Simulation summary

Task: estimate the r2SCAN meta-GGA result for Rh6IrCu [P4/mmm].
Answer: hyperbolic bandwidth 0.00 eV and mean ε2 over 800–2500 nm (interband only, no Drude term) 116

Q: What does r2SCAN meta-GGA give for UAsS [P4/nmm]?
A: The bulk modulus B is 86 GPa.
As measured, it has a bulk modulus of 105 GPa.

Task: estimate the HSE06 hybrid DFT result for Cs2BrF [P4/nmm].
Answer: calculated direct band gap 5.45 eV, calculated band gap with SOC 5.27 eV and calculated SOC-corrected minimum direct gap 5.27 eV

Q: What does r2SCAN meta-GGA give for RbSrRhO3 [C2/m]?
A: The closest Rh–O contact distance is 1.91 Å, the closest Sr–O contact distance is 2.52 Å and the closest Rb–O contact distance is 2.83 Å.

Q: What does r2SCAN meta-GGA give for NiPd6Pt [P4/mmm]?
A: The unscreened Drude plasma frequency ħω_p is 5.58 eV, the minimum Drude plasma frequency over polarization directions is 5.04 eV, the ħω of the lowest plasmon is 7.70 eV, the plasmonic figure of merit −ε′/ε″ at 633 nm is 1.0, the fraction of incident sunlight absorbed by an opaque specimen is 24 % and the light transmittance τv of a 10 nm layer is 23 %.

Q: What does r2SCAN+rVV10 give for ordered AuTe0.5S0.5 [Cm]?
A: The elastic tensor component C46 is 6.2 GPa.

Task: estimate the r2SCAN meta-GGA result for BaGaAl [P-6m2].
Answer: elastic tensor component C11 89.1 GPa, elastic tensor component C12 25.9 GPa, elastic tensor component C13 18.1 GPa, elastic tensor component C33 64.4 GPa and elastic tensor component C44 25.1 GPa

Q: What does r2SCAN meta-GGA give for YMn2BC [Cm]?
A: The μ_0M_s is 0.20 T and the spin polarization of the density of states at the Fermi level is 5 %.

Task: estimate the HSE06 hybrid DFT result for KSeF5 [Pnma].
Answer: calculated direct band gap 6.26 eV and calculated band gap with SOC 6.25 eV

Q: What does r2SCAN meta-GGA give for CaYSbO [P4/nmm]?
A: The elastic tensor component C11 is 130 GPa, the elastic tensor component C12 is 88.1 GPa, the elastic tensor component C13 is 23.6 GPa, the elastic tensor component C33 is 134 GPa, the elastic tensor component C44 is 22.8 GPa and the elastic tensor component C66 is 80.1 GPa.

Task: estimate the r2SCAN+rVV10 result for U(BH4)4 [Cmcm].
Answer: effective mass of holes in the b direction 20 mₑ and effective mass of holes in the a direction 25 mₑ

Task: estimate the r2SCAN shifted to the HSE06 gap result for KH5 [Imm2].
Answer: photon energy at which the direct absorption coefficient reaches 1 μm⁻¹ 4.51 eV, calculated absorption threshold measured from the band-gap energy 0.45 eV, photon energy at which the direct absorption coefficient reaches 10 μm⁻¹ 4.60 eV, α_dir(589 nm) 0.00 per μm and photovoltaic efficiency limit of a 0.5 μm film from direct optical transitions 0.0 %